Simulation summary

Task: estimate the r2SCAN result for a free-standing wire, 0.47 nm across and running along [001], of orthorhombic NiSi (space group Pnma, no. 62) (8 atoms/cell, cell formula Ni₄Si₄).
Answer: broken-bond fraction of the ideal bulk-truncated structure (bulk bonds ≤ 2.72 Å) 50 % and undercoordinated atom fraction (as cut, before relaxation) 100 %

Q: What does rev-vdW-DF2 give for SiCH₂CHCH₂ surface species on a NiSi₂(111) slab with silicon termination?
A: The net Bader charge of the adsorbate is -1.00 e, the work-function difference between the surface with and without the adsorbate, one adsorbate per 1.15 nm² is -0.39 eV and the top harmonic vibrational frequency of the adsorbed species is 2974 cm-1.

Q: What does transition-state theory on r²SCAN+rVV10 give for the etch step (*Si)3Si(OH) + HF(g) → (*Si)3SiF + H2O(g) (HF replacing OH) on Si(111), with one OH on each top Si atom (1.15 nm² cell) (remark: this method missed its lab check on barriers)?
A: The base-10 logarithm of the forward rate per unoccupied site in s⁻¹, from the gas at 1 Torr, 250 °C is 1.1, the base-10 logarithm of the forward rate per unoccupied site in s⁻¹, from the gas at 1 Torr, 600 °C is 1.4, the log10 k (k in s⁻¹) at 25 °C, starting from the adsorbed state is -1.6, the log10 k (k in s⁻¹) at 250 °C, starting from the adsorbed state is 4.4 and the log10 k (k in s⁻¹) at 600 °C, starting from the adsorbed state is 7.6.

Task: estimate the r2SCAN result for ruthenium on an aluminum site at an antiphase domain boundary lying on (112) in cubic NiAl (space group Pm3̄m, no. 221) (one half-crystal displaced by 1/2[111̄] relative to the other) (remark: not checked against measurements; may be too low, as whole planes slid).
Answer: segregation energy at the site closest to the fault plane (negative = bound) -0.971 eV

Q: What does r²SCAN with a full core hole give for an O atom (neighbours Zn at 1.92 Å (which has 4 O), Zn at 2.02 Å (4 O), In at 2.13 Å (6 O), Zn at 2.45 Å (5 O); 2.28 Å from the defect) at an O vacancy (charge 0; the missing O was bonded to 1 In and 3 Zn; nearest metals In at 1.5 Å, Zn at 1.7 Å, Zn at 2.4 Å, Zn at 2.4 Å and In at 3.4 Å) in amorphous In-Zn oxide (In:Zn = 1:1) (1 eV broadening, energy scale calibrated to ZnO's measured peak) (remark: not checked against measurements; a learned potential made the glass)?
A: The O K-edge absorption cross section at the 1st of 3 peaks is 1.11 Mb, the σ_peak (O K-edge, 2nd of 3 peaks) is 0.75 Mb and the O K-edge XAS peak height (absolute cross section, 3rd of 3 peaks) is 0.40 Mb.

Q: What does r²SCAN+rVV10 give for a gain peak (mostly the antisymmetric C-H stretch of CH3 bonded to C) in the infrared difference spectrum (after less before, reacting groups only, field normal to the surface, 20 cm-1 line width) of the step O-H* + Si(nPr)(OMe)3 → O-Si(nPr)(OMe)2* + MeOH on OH-terminated α-cristobalite SiO₂(101) with 4.9 single Si-OH groups per nm² (cell area 1.6 nm²) (remark: such values missed their lab check in r2SCAN+rVV10; the product may have lower forms)?
A: The harmonic frequency is 3085 cm-1.

Task: estimate the ωB97M-V//ωB97X-D3(BJ) result for TaF₅(AsH₃) → TaF₅ + AsH₃ (gas phase) (remark: not checked against measurements).
Answer: bond strength (BDE, 0 K) 0.44 eV

Q: What does HISS give for a tungsten substitutional on hafnium (WHf) in monoclinic HfZrO₄ (space group Pc, no. 7) (spin state with total moment 2 μB for defect charge -2 and 1 μB for defect charge -3) (remark: one charge is never the lowest (negative U); such values missed their lab check)?
A: The lattice relaxation energy in charge state -2, starting from the relaxed structure of charge state -3 is 1.44 eV, the Huang–Rhys factor for lattice relaxation after the charge-state change -3 → -2, evaluated in charge state -2 is 61, the effective phonon energy ħΩ in charge state -2, along the -2/-3 configuration coordinate is 20 meV and the effective phonon energy ħΩ in charge state -3, along the -2/-3 configuration coordinate is 18 meV.

Q: What does r²SCAN-D4//ωB97X-D3(BJ) give for dissociative electron attachment to gas-phase CoF₄ yielding CoF₃⁻ + F (remark: not checked against measurements)?
A: The Eth (thermochemical, 0 K) is -0.60 eV.

Task: estimate the r2SCAN result for Mo-site Ni at the symmetric tilt grain boundary with (112) boundary plane and [11̄0] tilt axis in C11b MoSi₂ (replacing the least crowded molybdenum atom, one solute atom for every 0.82 nm²) (remark: not checked against measurements).
Answer: segregation energy relative to a substitutional site in bulk MoSi₂ (negative = favorable segregation) 0.10 eV

Task: estimate the r²SCAN+rVV10//rev-vdW-DF2 result for the reaction SiCl3* → SiCl2* + Cl* on Mo(111) (remark: the same calculation in rev-vdW-DF2 missed its lab check; further bonds break past the saddle).
Answer: intrinsic activation energy of the surface step, from the adsorbed reactant 0.30 eV

Task: estimate the PBE0-D3(BJ)//ωB97X-D3(BJ) result for the gas-phase EI fragmentation of Ag(allyl) giving [allyl]⁺ + Ag + 2e⁻ (remark: not checked against measurements).
Answer: Eth (thermochemical, 0 K) 9.33 eV